DFT results

[EAM (force field)] FeCoPt4Ni3 [Cm]: arithmetic mean of the Voigt and Reuss shear moduli = 54.34 GPa, VRH Young's modulus = 150.0 GPa, max. Γ phonon freq. (computed cell) = 247.3 1/cm, enthalpy of mixing ΔH_mix from the C2/m end members Fe₂Pt₄Ni₃ and Co₂Pt₄Ni₃ = -0.799 meV atom⁻¹, polycrystalline Poisson's ratio ν (Hill average) = 0.380, longitudinal sound velocity v_l (polycrystalline) = 4.204 km/s
[PET-OMat-S (machine-learned potential)] MgCdZnSe₂S [C2, No. 5]: arithmetic mean of the Voigt and Reuss shear moduli = 19.41 GPa, VRH Young's modulus = 51.64 GPa, max. Γ phonon freq. (computed cell) = 325.8 1/cm, enthalpy of mixing ΔH_mix from the Imm2 end members MgCdZnS₃ and MgCdZnSe₃ = 7.581 meV atom⁻¹, polycrystalline Poisson's ratio ν (Hill average) = 0.331, longitudinal sound velocity v_l (polycrystalline) = 4.239 km/s
[PET-OMat-S+D3(BJ) (machine-learned potential)] BaAg₂SnS₂Se₂ [C2, No. 5]: arithmetic mean of the Voigt and Reuss shear moduli = 15.42 GPa, VRH Young's modulus = 40.73 GPa, polycrystalline Poisson's ratio ν (Hill average) = 0.320, longitudinal sound velocity v_l (polycrystalline) = 3.253 km/s, polycrystalline transverse sound velocity = 1.672 km/s, Debye temperature from elastic constants = 187.9 K
[PET-OMat-S (machine-learned potential)] CsRbNa₄Ag₆P₄ [P2/m, No. 10]: arithmetic mean of the Voigt and Reuss shear moduli = 8.77 GPa, VRH Young's modulus = 23.67 GPa, max. Γ phonon freq. (computed cell) = 308.3 1/cm, enthalpy of mixing ΔH_mix from the R3̄m end members RbNa₂Ag₃P₂ and CsNa₂Ag₃P₂ = 0.570 meV atom⁻¹, polycrystalline Poisson's ratio ν (Hill average) = 0.349, longitudinal sound velocity v_l (polycrystalline) = 2.908 km/s
[MACE-MPA-0 (machine-learned potential)] La2CrAl3 [P63/mmc]: arithmetic mean of the Voigt and Reuss shear moduli = 37.70 GPa, VRH Young's modulus = 94.69 GPa, elastic constant C11 = 99.38 GPa, elastic constant C12 = 38.51 GPa, elastic constant C13 = 45.76 GPa, elastic constant C33 = 129.3 GPa
[SevenNet-l3i5 (machine-learned potential)] TaNiSi [Pnma, No. 62]: arithmetic mean of the Voigt and Reuss shear moduli = 75.63 GPa, VRH Young's modulus = 202.7 GPa, polycrystalline Poisson's ratio ν (Hill average) = 0.340, longitudinal sound velocity v_l (polycrystalline) = 5.343 km/s, polycrystalline transverse sound velocity = 2.628 km/s, Debye temperature from elastic constants = 368.7 K
[PET-OMat-S (machine-learned potential)] Y2Co3Ge [P63/mmc]: arithmetic mean of the Voigt and Reuss shear moduli = 46.91 GPa, VRH Young's modulus = 123.9 GPa, elastic constant C11 = 189.1 GPa, elastic constant C12 = 73.80 GPa, elastic constant C13 = 79.90 GPa, elastic constant C33 = 188.5 GPa
[PET-OMAD-S (machine-learned potential)] TaW₅Au₂ [P4̄m2, No. 115]: arithmetic mean of the Voigt and Reuss shear moduli = 70.13 GPa, VRH Young's modulus = 193.1 GPa, max. Γ phonon freq. (computed cell) = 237.6 1/cm, enthalpy of mixing ΔH_mix from the Pm3̄n end members W₃Au and Ta₃Au = -5.529 meV atom⁻¹, polycrystalline Poisson's ratio ν (Hill average) = 0.377, longitudinal sound velocity v_l (polycrystalline) = 4.284 km/s
[SevenNet-0 (machine-learned potential)] Lu₂V₃O₈ [C2/m, No. 12]: arithmetic mean of the Voigt and Reuss shear moduli = 46.91 GPa, VRH Young's modulus = 127.7 GPa, max. Γ phonon freq. (computed cell) = 614.5 1/cm, polycrystalline Poisson's ratio ν (Hill average) = 0.361, longitudinal sound velocity v_l (polycrystalline) = 5.684 km/s, polycrystalline transverse sound velocity = 2.650 km/s
[MACE-MPA-0 (machine-learned potential)] Ag₂Cu₄As₂Se₃S₅ [Cm, No. 8]: arithmetic mean of the Voigt and Reuss shear moduli = 16.44 GPa, VRH Young's modulus = 44.76 GPa, max. Γ phonon freq. (computed cell) = 290.3 1/cm, enthalpy of mixing ΔH_mix from the I4̄2m end members AgCu₂AsS₄ and AgCu₂AsSe₄ = 2.731 meV atom⁻¹, polycrystalline Poisson's ratio ν (Hill average) = 0.362, longitudinal sound velocity v_l (polycrystalline) = 3.906 km/s
[SevenNet-0 (machine-learned potential)] MnPt4Co2Ni2 [Immm]: arithmetic mean of the Voigt and Reuss shear moduli = 50.41 GPa, VRH Young's modulus = 139.6 GPa, max. Γ phonon freq. (computed cell) = 231.5 1/cm, enthalpy of mixing ΔH_mix from the I4/mmm end members MnPt₄Ni₄ and MnPt₄Co₄ = -9.339 meV atom⁻¹, polycrystalline Poisson's ratio ν (Hill average) = 0.384, longitudinal sound velocity v_l (polycrystalline) = 4.261 km/s
[SevenNet-l3i5 (machine-learned potential)] Ir2Cu2SO5 [Cm] (remark: doubtful: it relaxed to a cell whose proportions differ from the given one's by over 8%): arithmetic mean of the Voigt and Reuss shear moduli = 22.40 GPa, VRH Young's modulus = 61.78 GPa, max. Γ phonon freq. (computed cell) = 556.4 1/cm, enthalpy of mixing ΔH_mix from the C2/m end members IrCuO₃ and IrCuS₃ = 60.78 meV atom⁻¹, polycrystalline Poisson's ratio ν (Hill average) = 0.379, longitudinal sound velocity v_l (polycrystalline) = 3.783 km/s
[PET-MAD-S 1.6 (machine-learned potential)] Cu2In2S3Te [C2]: arithmetic mean of the Voigt and Reuss shear moduli = 23.05 GPa, VRH Young's modulus = 61.62 GPa, polycrystalline Poisson's ratio ν (Hill average) = 0.337
[PET-MAD-S 1.6 (machine-learned potential)] Sr₂Ca₃Zn₂ [C2/m, No. 12]: arithmetic mean of the Voigt and Reuss shear moduli = 8.91 GPa, VRH Young's modulus = 22.99 GPa, polycrystalline Poisson's ratio ν (Hill average) = 0.290, longitudinal sound velocity v_l (polycrystalline) = 3.288 km/s, polycrystalline transverse sound velocity = 1.789 km/s, Debye temperature from elastic constants = 179.4 K
[PET-MAD-S 1.6 (machine-learned potential)] K₂PdH₆ [Fm3̄m, No. 225]: arithmetic mean of the Voigt and Reuss shear moduli = 12.14 GPa, VRH Young's modulus = 29.72 GPa, elastic constant C11 = 34.29 GPa, elastic constant C12 = 9.73 GPa, elastic constant C44 = 12.05 GPa, polycrystalline Poisson's ratio ν (Hill average) = 0.224
[rVV10] In₄SeS₇ [Cm, No. 8]: arithmetic mean of the Voigt and Reuss shear moduli = 14.90 GPa, VRH Young's modulus = 39.52 GPa, max. Γ phonon freq. (computed cell) = 452.0 1/cm, enthalpy of mixing ΔH_mix from the C2/m end members InSe₂ and InS₂ = 7.029 meV atom⁻¹, polycrystalline Poisson's ratio ν (Hill average) = 0.326
[MACE-MPA-0 (machine-learned potential)] B₂Al₈P₂SbAs₇ [Pm, No. 6]: arithmetic mean of the Voigt and Reuss shear moduli = 34.02 GPa, VRH Young's modulus = 89.56 GPa, max. Γ phonon freq. (computed cell) = 470.4 1/cm, enthalpy of mixing ΔH_mix from the R3m end members BAl₄PSb₄ and BAl₄PAs₄ = 15.61 meV atom⁻¹, polycrystalline Poisson's ratio ν (Hill average) = 0.316, Vickers hardness (empirical model) = 5.137 GPa
[PET-MAD-S 1.6+D3(BJ) (machine-learned potential)] B₂TeSeS₂ [P1̄, No. 2]: arithmetic mean of the Voigt and Reuss shear moduli = 6.85 GPa, VRH Young's modulus = 17.25 GPa, max. Γ phonon freq. (computed cell) = 929.5 1/cm, polycrystalline Poisson's ratio ν (Hill average) = 0.259
[HSE06+D3] TaNbCl₆Br₂ [C2, No. 5]: arithmetic mean of the Voigt and Reuss shear moduli = 6.42 GPa, VRH Young's modulus = 16.47 GPa, enthalpy of mixing ΔH_mix from the C2/m end members NbCl₃Br and TaCl₃Br = -3.998 meV atom⁻¹, polycrystalline Poisson's ratio ν (Hill average) = 0.283
[MACE-MPA-0 (machine-learned potential)] MnCoFe₄Pt₂Pd₂Ni₂ [Pm, No. 6]: arithmetic mean of the Voigt and Reuss shear moduli = 64.13 GPa, VRH Young's modulus = 170.8 GPa, max. Γ phonon freq. (computed cell) = 239.8 1/cm, enthalpy of mixing ΔH_mix from the Pm end members MnCoFe₆Pd₂Ni₂ and MnCoPt₆Pd₂Ni₂ = -15.44 meV atom⁻¹, polycrystalline Poisson's ratio ν (Hill average) = 0.331, longitudinal sound velocity v_l (polycrystalline) = 4.809 km/s
[PET-OMat-S (machine-learned potential)] YSc₂Ir₃ [P4/mmm, No. 123]: arithmetic mean of the Voigt and Reuss shear moduli = 61.20 GPa, VRH Young's modulus = 161.4 GPa, elastic constant C11 = 217.5 GPa, elastic constant C12 = 110.3 GPa, elastic constant C13 = 112.4 GPa, elastic constant C33 = 231.6 GPa
[MACE-MPA-0 (machine-learned potential)] LaGd₃Cd₁₂ [P6̄m2, No. 187]: arithmetic mean of the Voigt and Reuss shear moduli = 8.72 GPa, VRH Young's modulus = 24.52 GPa, max. Γ phonon freq. (computed cell) = 128.8 1/cm, enthalpy of mixing ΔH_mix from the P63/mmc end members GdCd₃ and LaCd₃ = 4.396 meV atom⁻¹, polycrystalline Poisson's ratio ν (Hill average) = 0.406
[SevenNet-l3i5 (machine-learned potential)] In₅AlAs₃Sb₃ [Amm2, No. 38]: arithmetic mean of the Voigt and Reuss shear moduli = 10.76 GPa, VRH Young's modulus = 29.62 GPa, polycrystalline Poisson's ratio ν (Hill average) = 0.377, longitudinal sound velocity v_l (polycrystalline) = 2.955 km/s, polycrystalline transverse sound velocity = 1.314 km/s, Debye temperature from elastic constants = 148.1 K
[PET-OMat-S (machine-learned potential)] Ba₂AuSe [Pmmn, No. 59]: arithmetic mean of the Voigt and Reuss shear moduli = 12.96 GPa, VRH Young's modulus = 33.89 GPa, polycrystalline Poisson's ratio ν (Hill average) = 0.307, longitudinal sound velocity v_l (polycrystalline) = 2.783 km/s, polycrystalline transverse sound velocity = 1.468 km/s, Debye temperature from elastic constants = 145.3 K